Simulation summary

PET-OMAD-S (machine-learned potential) gives Ta₃Rh in No. 223 a heat of formation of -0.30 eV/atom. PBEsol predicts that NbAl in No. 65 has a heat of formation of -0.30 eV/atom.